r2SCAN+rVV10 predicts that a free-standing (111) film of 5 cation layers cut from polar orthorhombic (Pca21) HfO2 (polar axis c, with 1 HF taken up on each face per 45 Å² cell) (remark: the same calculation in HSE06 missed its lab check; sensitive to the arrangement of H; the k-mesh can miss a band edge) has an ionization energy from the bulk VBM at the positive polar surface of 6.65 eV and an ionisation energy from the bulk band edge (polarisation's negative face) of 8.84 eV.
HSE06 on r2SCAN+rVV10 geometries gives a substrate-free ZrO2 film with a thickness of 8 cation layers, cut parallel to the (011) plane of the polar Pca21 crystal (polar axis c, with 1 × (O²⁻ added on the positive face and O²⁻ taken off on the negative face) per 38 Å² cell) (remark: this method missed its lab check; it may have no barrier to the lower form; only metastable; the k-mesh can miss a band edge) an ionization energy from the bulk VBM at the positive polar surface of 7.94 eV and an ionisation energy from the bulk band edge (polarisation's negative face) of 6.36 eV.
HSE06 on r2SCAN+rVV10 geometries gives a substrate-free Hf0.5Zr0.5O2 film with a thickness of 8 cation layers, cut parallel to the (101) plane of the polar Pca21 crystal (polarization along c, alternating Hf and Zr planes, 2 F⁻ adsorbed on the positive surface and as many O replaced by F on the negative surface per 37 Å² cell) (remark: not checked against measurements; it may have no barrier to the lower form; only metastable; the k-mesh can miss a band edge) a surface ionization energy at the positive end of the polarization of 6.54 eV, an ionization potential (IP) of the negative polar face of 7.75 eV, an electron affinity (positive polarization face) of 1.78 eV, a χ (P⁻ surface) of 2.99 eV and a calculated Eg (counting any surface states) of 4.76 eV.